DFT results

compound & case & theory & remark & log10 of the uptake rate on Mo(110) over that on H-terminated cristobalite (150 °C) & log10 of the uptake rate on Mo(110) over that on H-terminated cristobalite (250 °C) & log10 of the uptake rate on Mo(110) over that on H-terminated cristobalite (350 °C) \\
\hline
bare Mo(110) versus α-cristobalite SiO2(101) with 4.9 Si-H per nm² & initial uptake of Mo(CO)6 with no inhibitor, precursor gas at 10 Pa & transition-state theory on rev-vdW-DF2//r2SCAN+rVV10 (no better than guessing on published processes) & this method missed its lab check on sticking probabilities; first steps on ideal surfaces, not a film's selectivity; this approach missed its lab check on selectivity; uptake on H-terminated cristobalite may be too low; uptake on Mo(110) may be too high & 19.6 & 16.4 & 14.3 \\